Computed values

tetragonal TiVO₄ [I-4m2, No. 119] (started as F222) was studied in SCAN (remark: doubtful: it includes the strain energy of another functional's geometry), where its energy difference ΔE with respect to the Pmn21 phase equals -38.22 meV per atom.

cubic HGaO₂ [P2₁3, No. 198] was studied in LDA (remark: doubtful: it includes the strain energy of another functional's geometry), where its energy difference ΔE with respect to the Pmn21 phase equals 76.59 meV per atom.

orthorhombic TiNbO₄ [Cmmm, No. 65] was studied in MACE-MPA-0 (machine-learned potential), where its energy difference ΔE with respect to the Pmn21 phase equals 0.010 meV per atom.

Within PET-OMat-S (machine-learned potential), Zn2SSe [P-4m2] is found to have an energy difference ΔE with respect to the Pmn21 phase of -2.64 meV per atom.